Task: estimate the DFT-PBEsol result for Sc2S3 in C2/c.
Answer: V/N 20 A^3/atom

Task: estimate the PET-OMAD-S (machine-learned potential) result for TiAl3-type Pd3In in I4/mmm.
Answer: V/N 16 A^3/atom